DFT results

F6 Fe1 Ge1 (space group P-1)
functional: r²SCAN+U
avg. on-site spring constant k of Fe: 179 N/m
avg. on-site spring constant k of Ge: 588 N/m
avg. on-site spring constant k of F: 157 N/m

PtSe2 (platinum selenide) (space group R-3m)
functional: r²SCAN+rVV10
avg. on-site spring constant k of Pt: 302 N/m
avg. on-site spring constant k of Se: 156 N/m

Li2PdF6 (space group P42/mnm)
functional: DFT-r2SCAN
avg. on-site spring constant k of Li: 49 N/m
avg. on-site spring constant k of Pd: 794 N/m
avg. on-site spring constant k of F: 152 N/m

Ba7Br2Cl12 (space group P-6)
functional: r²SCAN+rVV10
avg. on-site spring constant k of Ba: 74 N/m
avg. on-site spring constant k of Br: 17 N/m
avg. on-site spring constant k of Cl: 54 N/m

Tm2Ti2O7 (space group Fd-3m)
functional: DFT-r2SCAN
avg. on-site spring constant k of Tm: 190 N/m
avg. on-site spring constant k of Ti: 296 N/m
avg. on-site spring constant k of O: 204 N/m

AgTe3 (silver telluride) (space group Im-3m)
functional: r²SCAN+rVV10
avg. on-site spring constant k of Ag: 26 N/m
avg. on-site spring constant k of Te: 73 N/m

Mn3PdN antiperovskite
functional: DFT-r2SCAN
avg. on-site spring constant k of Mn: 162 N/m
avg. on-site spring constant k of Pd: 90 N/m
avg. on-site spring constant k of N: 211 N/m

Pd5ZnP (space group P4/mmm)
functional: DFT-r2SCAN
avg. on-site spring constant k of Pd: 144 N/m
avg. on-site spring constant k of Zn: 64 N/m
avg. on-site spring constant k of P: 153 N/m